Ag12Ga3Sn (P4/mmm), Li substituting for Ga (site 2 of 2), 1 in 6; HSE12s (remark: doubtful: the k-mesh, or the interpolation on it, may be too coarse); mean density of states in a window of roughly ±0.4 eV centred on EF: 0.294 states/eV per atom